Calculated properties

- α-quartz SiO2 [P3221], Mg on Si's site next to interstitial F: HSE06 (remark: Mg_Si–F_i(0) can rearrange into a lower defect; Mg_Si–F_i(-1) can rearrange into a lower defect; Mg_Si–F_i can rearrange into a lower defect) trap level E_t − E_v (0/1-) 1.93 eV, trap depth E_c − E_t (0/1-) 5.85 eV
- Ge3O4 [#135], carbon dopant on an oxygen site, 8h position, fractional coordinates 0.1, 0.62, 0: DD-RSH-CAM (remark: further charges may be stable) trap level E_t − E_v (0/1-) 1.35 eV, trap depth E_c − E_t (0/1-) 2.52 eV, trap level E_t − E_v (1-/2-) 1.86 eV, trap depth E_c − E_t (1-/2-) 2.01 eV
- LiSrBO3 [#14], (010) face, terminated by O over Li, from the bulk band edges: HSE06 conduction band minimum below the vacuum level 0.3 eV
- BaSi2P2 [#105], sulfur dopant on a phosphorus site, in the growth regime where the defect forms most readily: r2SCAN with HSE06 band edges (remark: further charges may be stable) formation energy with the Fermi level at midgap 1.13 eV
- sinoite (Si2N2O), complex formed by a hydrogen interstitial and a phosphorus dopant on a silicon site: PBE0 (remark: P_Si–H_i(+2) is lower with its parts further apart) trap level E_t − E_v (2+/0) 3.00 eV
- BiSbTe [#62], (210) face, terminated by Te over Bi, Sb and Te: r2SCAN+rVV10 workfunction 3.8 eV
- tetragonal β-Bi2O3, lithium interstitial, in the growth regime where the defect forms most readily: r2SCAN with HSE06 band edges formation energy in the +1 charge state with the Fermi level at the valence band maximum -1.32 eV, formation energy in the 0 charge state with the Fermi level at the valence band maximum 1.35 eV
- PtP2S6 [#5], arsenic dopant on a sulfur site, 4c lattice site at (0.24, 0.16, 0.24) in reduced coordinates: r2SCAN+rVV10 with HSE06 band edges 300 K emission peak width (FWHM) for capture of a CBM electron by the +1 charge state 0.45 eV